{"formula": "HgSiSe", "sg": "P3m1", "case": "at 1 GPa", "xc": "r2SCAN meta-GGA", "remark": "doubtful", "lattice constant c [angstrom]": 5.776}